Calculated properties

monoclinic Hf0.5Zr0.5O2 (P21/c) alloyed with Ga and P at 9.38% and 9.38% of the metal sites, respectively (no applied stress, one SQS realization with cell contents Hf13Zr13Ga3P3O64) was studied in r²SCAN+rVV10, where its effective number of nearest neighbors of P equals 4.0, its mean interatomic distance from P to its bonded neighbors equals 1.551 Å, its effective number of nearest neighbors of O equals 2.8 and its mean interatomic distance from O to its bonded neighbors equals 1.992 Å.